{"formula": "Mo(110), with half a layer of O in threefold hollows (2×1), then modified (added F: 7.2 per nm²)", "case": "recoil ejection of MoO from the surface, kick along the outward normal to the group MoO as a whole with ligands that it shared with its neighbours, which has 10 Mo-Mo, 1 Mo-F, 1 Mo-O and 2 O-Mo bonds to the surface and whose Mo lies 1.42 Å below the highest atom, 1.12 nm² cell at 0 K, one trajectory after a recoil of 15.35 eV, the departing fragment being the kicked atoms with any ligands that hung on them, less any that have broken away", "xc": "r2SCAN molecular dynamics", "sphere-projected magnetic moment of the leaving fragment at 106.93 fs [Bohr magnetons]": 3.65, "sphere-projected magnetic moment of the leaving fragment at 135.6 fs [Bohr magnetons]": 3.70, "sphere-projected magnetic moment of the leaving fragment at 167.26 fs [Bohr magnetons]": 4.02, "sphere-projected magnetic moment of the leaving fragment at 206.31 fs [Bohr magnetons]": 3.79}
{"formula": "aminated m-HfO2(001) bearing 3.8 μ-NH2 and 3.8 μ-OH per nm²", "case": "recoil ejection of Hf from the surface, kick along the outward normal to the Hf atom, which has 5 Hf-O and 1 Hf-N bonds to the surface and lies 2.15 Å below the highest atom, 1.06 nm² cell at 0 K, one trajectory after a recoil of 12.29 eV, the departing fragment being the kicked atoms with any ligands that hung on them, less any that have broken away", "xc": "r2SCAN molecular dynamics", "remark": "may be off, as the trajectory didn't conserve energy well", "sphere-projected magnetic moment of the leaving fragment at 206.8 fs [Bohr magnetons]": 0.00, "sphere-projected magnetic moment of the leaving fragment at 260.8 fs [Bohr magnetons]": 0.00, "sphere-projected magnetic moment of the leaving fragment at 325.3 fs [Bohr magnetons]": 0.00, "sphere-projected magnetic moment of the leaving fragment at 394.3 fs [Bohr magnetons]": 0.00, "sphere-projected magnetic moment of the leaving fragment at 454.3 fs [Bohr magnetons]": 0.00, "sphere-projected magnetic moment of the leaving fragment at 515.8 fs [Bohr magnetons]": 0.00}